First-principles data

PBEsol predicts that a (11$\bar{2}$0) slab of ordered Hg$_{0.25}$Zn$_{0.75}$S (P3m1) (7.7 Å film) has a calculated min. direct gap of 1.906 eV.
r2SCAN predicts that a (110) slab of Ga$_{2}$SnTe (gallium tin telluride) (I$\bar{4}$2d) (13.1 Å film) has a calculated min. direct gap of 0.746 eV.
optB88-vdW gives the (001) surface of GaVO4 (C2/m) (12.4 Å film) a calculated min. direct gap of 2.393 eV.
HSE06 gives a slab model of the (001) surface of IrBiO$_{4}$ (iridium bismuth oxide) (about 7 Å thick (on the ordered crystal's own axes), with P for the outermost Bi) a calculated min. direct gap of 0.847 eV.
LDA gives a (010) slab of ordered In$_{0.4}$Ga$_{0.6}$P$_{0.8}$As$_{0.2}$ (Cm) (4.0 Å film) a calculated min. direct gap of 1.860 eV.
HSE06 predicts that the (11-20) surface of LaTlSSe (R3m) (6.4 Å film) has a calculated min. direct gap of 2.180 eV.
HISS gives SrThBr$_{6}$ (strontium thorium bromide) (Pmma) a calculated min. direct gap of 4.292 eV and a directional harmonic mean hole mass ⟨1/m$_{h}$*⟩⁻¹ of 1.213 mₑ.
HSEsol gives a (010) slab of MgPb$_{2}$Sn$_{2}$Se$_{5}$ (magnesium lead tin selenide) (Imm2) (12.0 Å film) a calculated min. direct gap of 1.293 eV.